compound & space group & case & functional & remark & result \\
\hline
4H-SiC & P63mc & Ge on Si's site next to Mg on Si's site, on the hexagonal site of Si and the quasi-cubic site of Si, net spin 3 μB at charge +1 and 2 μB at charge 0 & HISS + one-dimensional multiphonon theory with HSE06 coupling & the pair isn't bound at some charges; such values missed their lab check badly, and real capture can be far faster & direct multiphonon hole capture cross-section at 300 K, charge state 0 3e-15 cm² \\
wurtzite ZnO & P63mc, no. 186 & Na_{Zn}–V_{O} center, spin-polarized, total moment 0 μB at charge state +1 and 1 μB at charge state 0 & HSE06 + one-dimensional multiphonon theory & one charge is never the lowest (negative U); such values missed their lab check badly, and real capture can be far faster & direct multiphonon hole capture cross-section at 300 K, charge state 0 1.3e-19 cm²; direct multiphonon hole capture cross-section at 150 K, charge state 0 5.5e-21 cm²; direct multiphonon hole capture cross-section at 450 K, charge state 0 9e-19 cm²; nonradiative hole capture coefficient at 300 K, direct multiphonon emission, for a centre initially in charge state 0 1.2e-12 cm³/s; Ea(σp) near 300 K, q = 0 before capture 0.13 eV \\